Calculated properties

crystal & space group & case & method & remark & result \\
\hline
monoclinic ZrO2 & P21/c & Cl on O's site next to a vacancy of Zr, charge -1, on the O site with 3 Zr at 2.05 to 2.16 Å & r2SCAN & such values missed their lab check & initial-state O 1s core-level shift ΔEB with respect to the perfect crystal for the atom at 2.0 Å from the defect centre 2.00 eV; initial-state ΔEB(O 1s), defective minus perfect crystal, for a single atom 2.6 Å from the defect centre (lower signed value of 2 site types there) -0.82 eV; O 1s BE shift vs. defect-free bulk in the initial-state approximation (single atom 2.6 Å from the defect centre, higher-valued of 2 environments at this distance) -0.67 eV; initial-state O 1s core-level shift ΔEB with respect to the perfect crystal for the atom at 2.8 Å from the defect centre -0.73 eV; initial-state O 1s core-level shift ΔEB with respect to the perfect crystal for the atom at 3.1 Å from the defect centre -0.07 eV; O 1s XPS BE shift vs. pristine bulk in the initial-state approximation (single atom 3.2 Å from the defect centre, 4th highest in value of 4 environments at this distance) -0.68 eV \\
rutile titanium(IV) oxide & P4_2/mnm & substitutional Os impurity at the Ti site (Os_Ti), charge +1, spin 3/2, about D2h symmetry, nucleus: O with 3 Ti at 1.89 to 2.01 Å, 4.61 Å from the atom with the most spin, mean of 4 alike & HSE06 & the sign means little, as η is near 1 & nuclear quadrupole coupling constant of ¹⁷O 1.69 MHz; electric field gradient asymmetry parameter 0.93 \\
monoclinic hafnium(IV) oxide & P2_1/c & Zr–vacancy defect pair (Zr_Hf–V_O), charge +1, spin 1/2, on the O site with 3 Hf at a mean 2.08 Å, about C1 symmetry, nucleus: O with 3 Hf at 2.04 to 2.17 Å, 3.73 Å from the atom with the most spin & HSE06 & - & PAW-sphere p spin population of the atom 0.006 electrons \\
amorphous Ga-Zn oxide (Ga:Zn = 1:5) & - & O atom (bonded to 4 Zn; 3.86 Å from the defect) at an O vacancy holding one H (charge +1; as H on metal; the missing O was bonded to 5 Zn; nearest metals Zn at 2.1 Å, Zn at 2.1 Å, Zn at 2.4 Å, Zn at 2.4 Å and Zn at 2.8 Å) & HSE06 on r2SCAN geometries & such values missed their lab check; a learned potential made the glass & C_Q(¹⁷O) 2.57 MHz \\
diffusion of the pair of substitutional Mg and a vacancy on Si sites along the (114)[1-10] symmetric tilt grain boundary in C11b MoSi2 & - & - & PBEsol & not checked against measurements; may be too low, as the bulk's cell is small & segregation energy of the defect from the MoSi2 lattice interior (negative = trapped at the boundary) -4.19 eV \\
gallium vacancy near the interface of SiO2 with the two polar faces of GaN & - & 5.9 Å deep in GaN from interface 1, the Ga-polar (0001) face of GaN in contact with SiO2, 4-fold N coordinated & r2SCAN & one site in one model; the same calculation in HSE06 missed its lab check & 0/-1 trap level above the GaN valence band edge 0.87 eV \\
SnCl4 + CH3C(O)OH → Sn(CH3C(O)O)Cl3 + HCl (protonolysis, gas phase) & - & - & PW6B95-D3(BJ)//ωB97X-D3(BJ) & - & ΔHr(T = 298 K) 24.1 kJ/mol \\
θ-aluminum(III) oxide & - & F–H defect pair (F_O–H_i), charge +1, spin 1/2, on the O site with 3 Al at a mean 1.83 Å, about C1 symmetry, nucleus: O with 4 Al at 1.77 to 2.00 Å, 2.25 Å from the atom with the most spin & HSE06 & this charge is never the stable one & isotropic ¹⁷O hyperfine constant A_iso -28.4 MHz; axial component of the ¹⁷O hyperfine tensor, (A∥ − A_iso)/2 -5.98 MHz; nuclear quadrupole coupling constant of ¹⁷O -0.84 MHz; electric field gradient asymmetry parameter 0.21; spin density integrated over the atom's Voronoi cell 0.033 electrons; PAW-sphere s spin population of the atom 0.003 electrons \\
zinc-blende GaAs & F-43m & As on Ga's site next to As on Ga's site, charge +2, atom: Ga with 4 As at 2.42 to 2.50 Å, 4.1 Å from the defect & r2SCAN & - & ground-state q_Bader(Ga) 0.67 e; change in Ga Bader charge relative to the perfect crystal 0.00 e \\
hydroxyl-terminated hexagonal La2O3(0001) with a surface OH density of 10.0 nm⁻² & - & Al atom (in C2H5Al; bonded to C, and to 3 O of the surface) of the adsorbed product of the step O-H* + O-AlEt2* → (O)2AlEt* + C2H6 (earlier: AlEt3 monomer binds at O-H and loses Et as C2H6), adsorption density 0.83 nm⁻² & r2SCAN+rVV10 & one of several forms of this termination; the surface is metastable, as it has a lower form; the product may have lower forms & bonded Al–C distance 1.97 Å; closest Al–O contact distance to the surface 1.77 Å; d_max(Al–O) to the surface 1.81 Å; vertical offset Δz from the highest non-H atom of the pre-adsorption surface 0.6 Å \\
CH3(ads) on I-precovered Mo(110) with an I areal density of 6.2 × 10^14 cm⁻² & - & 1.12 nm² surface supercell & rev-vdW-DF2 & this method missed its lab check on clean surfaces & adsorbate binding energy (negative = attractive) -2.00 eV; weakening of adsorption relative to the clean surface (positive if weaker) 0.69 eV \\
ordered Sc0.125Al0.875N & Cm & substitutional Pd impurity at the Sc site (Pd_Sc), atomically ordered alloy & DD-RSH-CAM & - & E_ZPL (hole capture, initial charge -1) 3.17 eV; Franck–Condon relaxation energy on hole trapping by the -1 charge state 0.57 eV; mean energy of the phonons coupled to hole capture by a centre of charge -1 81 meV; lower bound on the Huang–Rhys factor S for hole capture in charge state -1 7.0; classical activation energy for non-radiative capture of a hole by the defect with charge -1 3.00 eV; emission peak energy for radiative hole capture in charge state -1 2.60 eV \\
the reactant complex of the gas-phase protolysis Pt(CH3)2(cod) + HBr → Pt(CH3)(cod)Br + CH4 & - & singlet; cod: 1,5-cyclooctadiene & r2SCAN-D4//ωB97X-D3(BJ) & not checked against measurements & H − H(separated reactants) at 298 K -38.4 kJ/mol \\
alpha-quartz silicon(IV) oxide & P3_221 & N–S defect pair (N_O–S_O), charge 0, spin 1/2, about C1 symmetry, nucleus: Si with 3 O at 1.60 to 1.61 Å and 1 S at 2.09 Å, 4.33 Å from the atom with the most spin & DD-PBE0 on HSE06 geometries & the isotropic part lacks core polarization & isotropic hyperfine constant a(²⁹Si) -5.26 MHz; silicon-29 dipolar hyperfine coupling constant (A∥ − A_iso)/2 -1.18 MHz \\
polar Pca2₁ phase of HfO2 with 3.12 cat.% Ba and 3.12 cat.% W & - & fully relaxed, single Hf30BaWO64 SQS & r2SCAN & not checked against measurements & cell parameter a 5.277 Å; cell length b 5.057 Å; c lattice parameter 5.088 Å \\
short-circuited IrO2(100)/Pca2_1-HfO2(001)/IrO2(100) heterostructure with each electrode terminated by its O plane & - & 8 cation planes thick, rutile IrO2 strained to fit the film, abrupt single-domain model, polarization counted from cubic fluorite, polarized from bottom to top, with one O moved from the film's outermost layer into the electrode at the top interface, one per 79 Å², neutral cell & RPBE on r2SCAN+rVV10 geometries & the same calculation in r2SCAN+rVV10 missed its lab check; the electrode is strained by up to 5.1%; the film became distorted at an interface & energy to transfer that O atom into the electrode 5.50 eV \\